DFT results

- Pb2Mo (I4/mcm): PET-OMat-S (machine-learned potential) shear modulus (Hill average) 44.82 GPa, Young's modulus (Hill average) 115.5 GPa, elastic constant C11 151.6 GPa, elastic constant C12 46.05 GPa, elastic constant C13 65.38 GPa, elastic constant C33 170.3 GPa